Hf3Co2Au (P4/mmm, #123) by r2SCAN => incompressibility 152 GPa
TiCoAl5 (P4/mmm) by r2SCAN => elastic modulus c11 255 GPa, elastic modulus c12 45.7 GPa, elastic modulus c13 65.2 GPa, elastic modulus c33 253 GPa, elastic modulus c44 79.9 GPa, elastic modulus c66 74.8 GPa